Computed values

H/Si(100)-(2×1) at 1 ML coverage (one H on each dimerized Si), band of the skeletal bend at CH bonded to two C and Ru (mixed with the antisymmetric Ru-C stretch of CH bonded to two C and Ru; the lower in wavenumber of 2 such; one mode per cell) at the reacting site after the step Si-H* + Ru(EtCp)(dmpd) → Si-Ru(EtCp)* + Hdmpd (dmpd = 2,4-dimethylpentadienyl), lateral cell size 1.2 nm²; r²SCAN+rVV10 (remark: not checked against measurements; the product may have lower forms); IIR per cell (E ⊥ surface) 0.7 km/mol
HfO2 with the monoclinic P21/c structure and 12.5% cationic substitution by Ce, polar-phase (001) in-plane lattice, ε∥ = +2%, this phase in its lowest-energy epitaxial orientation, single quasirandom Hf28Ce4O64 supercell; r²SCAN (remark: not checked against measurements); energy difference from the polar Pca2_1 film, E − E_film(Pca2_1) -65.1 meV per formula unit
amorphous In-Ga oxide (In:Ga = 2:1), In atom (bonded to 5 O; 3.85 Å from the defect) at an O vacancy (charge +2; the missing O was bonded to 1 In and 2 Ga; nearest metals Ga at 2.6 Å, In at 2.7 Å, In at 2.9 Å, Ga at 2.9 Å and Ga at 3.5 Å); LAK on r²SCAN geometries (remark: such values missed their lab check, which had only other elements; a learned potential made the glass; includes a lasting rearrangement of the glass); indium-115 quadrupolar coupling C_Q 111 MHz
A-type La2O3, Zr-on-La substitution adjacent to an Y-on-La substitution, charge 0, spin 1/2, about Cs symmetry, nucleus: La with 7 O at 2.39 to 2.79 Å, 3.5 Å from the atom with the most spin, mean of 2 alike; DD-PBE0 on HSE06 geometries (remark: this charge is never the stable one); N↑ − N↓ in the atom's Voronoi cell 0.070 electrons
baddeleyite (O2Zr), Y-on-Zr substitution adjacent to a F-on-O substitution, charge -1, spin 1/2, on the O site with 3 Zr at a mean 2.09 Å, about C1 symmetry, nucleus: Zr with 6 O at 2.09 to 2.30 Å and 1 F at 2.18 Å, with the most spin; PBEsol on HSE06 geometries (remark: not checked against measurements); CQ(⁹¹Zr) -16.6 MHz
Al2Au in Fm-3m, cubic, free-standing 0.85 nm thick (110) film, conduction along [001] at 300 K, 4 atomic planes thick; PBEsol + non-self-consistent spin-orbit coupling on rescaled r²SCAN geometries (remark: not checked against measurements); Sharvin conductance per unit width with EF shifted by -0.2 eV 5.77 G₀/nm; Sharvin conductance per unit width with EF shifted by -0.1 eV 5.81 G₀/nm; Sharvin conductance per unit width with EF shifted by +0.1 eV 7.23 G₀/nm; Sharvin conductance per unit width with EF shifted by +0.2 eV 7.14 G₀/nm
the reaction Mo(CH2CHCH2)Cp(CO)2* → Mo(CH2CHCH2)(CO)2* + (Cp)* on Mo(111); harmonic transition-state theory on rev-vdW-DF2 (remark: this method missed its lab check on barriers; the barrier may be far too high, as the path may not begin at the reactant's lowest pose; only an estimate, as no saddle converged); log10 of the rate constant of the forward reaction in s⁻¹ at 200 °C 0.5; log10 of the rate constant of the forward reaction in s⁻¹ at 300 °C 2.9; log10 of the rate constant of the forward reaction in s⁻¹ at 400 °C 4.6; log₁₀(k_−1/s⁻¹), reverse step, per site with θ = 1 for each reacting adsorbate, T = 300 °C -6.4; log₁₀ of the surface reaction probability per collision from the gas phase at 300 °C 0.0
monoclinic HfO2, vacant O site adjacent to an Al-on-Hf substitution, 4-coordinate O site, mean O–Hf bond length 2.20 Å, spin-only moments 1 μB (charge 0) and 0 μB (charge -1), charge 0 in a higher-lying local minimum; HSE06 (remark: the host also self-traps holes; such values missed their lab check); emission linewidth at 0 K for hole capture by the -1 charge state 0.49 eV
Ru(PF3) adsorbed on Ru(0001) with a precoverage of 5.9 CO nm⁻², simulation cell of 1.02 nm² in the surface plane; rev-vdW-DF2 (remark: a bond is so stretched that an adsorbate may be little more than its pieces; a ligand is bound by another atom than usual); shortest P–Ru bond length between adsorbate and surface 2.20 Å
the product complex of the gas-phase protolysis Pt(MeCp)(CH3)3 + HBr → Pt(CH3)3Br + MeCpH, singlet; MeCpH: 1-methylcyclopentadiene; ωB97X-D3(BJ); S − S(separated reactants) at 298 K and 1 bar -146.5 J/(mol K); Hirshfeld charge of the first reactant fragment 0.33 e
short-circuited TaN(111)/Al0.86B0.14N(0001)/TaN(111) capacitor with a wurtzite film and N-terminated electrodes, t = 8 cation planes, chain-ordered alloy with zigzag chains of the less abundant cation, B1 TaN lattice-matched to the film by strain, single domain, numbering starting at the interface P points away from; r²SCAN+rVV10 (remark: not checked against measurements; an electrode reconstructed; an interface reacted); out-of-plane polar shift between the cation and anion sublattices at cation layer 7 0.57 Å; out-of-plane polar shift between the cation and anion sublattices at cation layer 8 0.60 Å
clean (101)-oriented anatase-type TiO2 surface, O atom (bonded to C) of intact adsorbed CoCp(CO)2, θ = 0.86 nm⁻²; r²SCAN ΔSCF on r²SCAN+rVV10 geometries (remark: its lab check passed, but had no case like this); EB(O 1s) (adsorbate-free surface E_vac = 0, calibrated to one experimental line) 538.88 eV; ΔBE(O 1s) vs. the substrate peak 3.30 eV; initial-state contribution to the O 1s core-level shift relative to the substrate peak 1.79 eV; O 1s XPS shift due to final-state effects, measured from the substrate's own peak 1.51 eV
tetragonal (P42/nmc) Hf0.5Zr0.5O2 with Y on 3.12% of the cation sites and F on 1.56% of the anion sites, stress-free, one quasi-random Zr16Hf15YO63F cell; r²SCAN (remark: not checked against measurements); shortest pseudocubic lattice parameter 5.086 Å; length of the middle pseudocubic axis 5.088 Å; longest pseudocubic lattice constant 5.223 Å
clean Cu(111) surface, band of the antisymmetric Ru-O stretch of O bonded to three Cu and Ru (mixed with the symmetric Cu-O stretch of O bonded to three Cu; antisymmetric Cu-O stretch of O bonded to three Cu and Ru; one mode per cell) at the reacting site after the step RuO4 → RuO3* + O*, lateral cell size 0.9 nm²; GGA-PBEsol (remark: the product may have lower forms); mean bond length ⟨r⟩ of the stretching bonds 1.879 Å
a-GaZnO (Ga:Zn = 1:1), Zn atom (with a share of the trapped electrons; neighbours O at 1.90 and 2.09 Å; nearest metal Zn at 2.62 Å; 1.56 Å from the defect) at an O vacancy (charge 0; the missing O was bonded to 1 Ga and 3 Zn; nearest metals Zn at 1.6 Å, Zn at 1.6 Å, Zn at 1.9 Å, Ga at 2.2 Å and Ga at 3.2 Å); HSE06 ΔSCF on r²SCAN geometries (remark: not checked against measurements; a learned potential made the glass); EB(Zn 2p) − ⟨EB(Zn 2p, defect-free film)⟩ 0.52 eV
N2 adsorbed on Rh(211) with a precoverage of 9.4 NH nm⁻², simulation cell of 1.07 nm² in the surface plane; rev-vdW-DF2; adsorbate net charge from Bader charge analysis -0.24 e; change in work function due to adsorption 0.15 eV; highest harmonic vibrational frequency of the adsorbate 2117 cm^-1
an intermediate of the gas-phase ligand exchange WH3(O)Cl + BH3 → WH4(O) + BH2Cl, singlet, with both the old and the new bonds; ωB97X-D3(BJ); r(W–Cl) of the scissile bond 2.49 Å; W-Cl Mayer bond order (bond broken by the reaction) 0.48; r(B–H) of the scissile bond 1.28 Å; B-H Mayer bond order (bond broken by the reaction) 0.65; r_W–H (bond formed during the reaction) 1.94 Å; MBO of the W–H bond that forms in the reaction 0.30
amorphous InGaZnO4 (cooled at 270 K/ps), O atom (neighbours Zn at 1.90 Å (which has 4 O), In at 2.00 Å (3 O), In at 2.07 Å (5 O); 3.54 Å from the defect) at an O vacancy holding one H (charge 0; as H on metal; the missing O was bonded to 1 In and 3 Zn; nearest metals Zn at 1.9 Å, Zn at 2.1 Å, Zn at 2.3 Å, In at 2.5 Å and Ga at 3.7 Å); r²SCAN (remark: a learned potential made the glass; the structure isn't a minimum in HSE06; this form is never the stable one in HSE06); s-channel spin population in the atom's projector augmented-wave sphere 0.006 electrons; p-projected spin density integrated over the atomic PAW sphere 0.057 electrons
phosphosilicate glass with one P to eight Si (modelled as Si32P4O74), reaction Si-O + H2S → Si-SH + H-O of one molecule with one Si-O bond, at one 1.62 Å bond picked as typical, with the attacked Si bonded to 4 O, and the leaving O to 2 Si at an angle of 141° to the bond; rev-vdW-DF2 on r²SCAN+rVV10 geometries (remark: not checked against measurements; the glass is a bond-switching model); pre-reactive complex energy relative to the separated reactants (free molecule and empty glass) 0.60 eV
single oxygen vacancy near the interface between (100)-oriented orthorhombic HfO2 and the amorphous Al2O3 beneath it, a-Al2O3 side, 1.0 Å from interface 2, local coordination 2 Al + 1 Hf; HISS (remark: one site in one model; a lower structure may be missing; the same calculation in HSE06 missed its lab check); trap level Et(+2/+1) referenced to EV of orthorhombic HfO2 4.08 eV
a-InGaO (In:Ga = 1:5), O atom (bonded to 2 In and 1 Ga at 1.93 to 2.13 Å), undefected host, quenched structure no. 7; HSE06 on r²SCAN geometries (remark: such values missed their lab check; a learned potential made the glass; the sign means little, as η is near 1); ¹⁷O quadrupolar coupling constant C_Q -5.42 MHz
amorphous mixed oxide of indium, gallium and zinc in the atomic proportions 3:1:2, O atom (bonded to 2 In and 2 Ga; 3.44 Å from the defect) at an O vacancy with one H 2.0 Å away (charge -1; as H on metal; the missing O was bonded to 3 In; the metals nearest to the vacant site are In at 1.7 Å, In at 1.7 Å, In at 2.2 Å, Ga at 3.6 Å and Ga at 3.6 Å); r²SCAN (remark: such values missed their lab check; a learned potential made the glass; metals trap two of the electrons, and in HSE06 such forms are almost never as stable as charge +1); ¹⁷O quadrupolar coupling constant C_Q -2.76 MHz; asymmetry ηQ of the quadrupole coupling tensor 0.84
polar o-Hf0.5Zr0.5O2 with 6.25% of the cations replaced by Lu and 1.56% of the O sites left vacant as compensation, polar-phase (001) in-plane lattice, ε∥ = -2%, this phase in its lowest-energy epitaxial orientation, single quasirandom Hf15Zr15Lu2O63 supercell; LDA (remark: not checked against measurements); shortest pseudocubic lattice parameter 4.907 Å; length of the middle pseudocubic axis 5.097 Å; longest pseudocubic lattice constant 5.226 Å
MgAl2O4 spinel in Fd-3m, interstitial Ni; r²SCAN with HSE06 band edges (remark: a lower state may be missing; such peaks were too low in GaN); emission peak energy for radiative hole capture in charge state +1 2.29 eV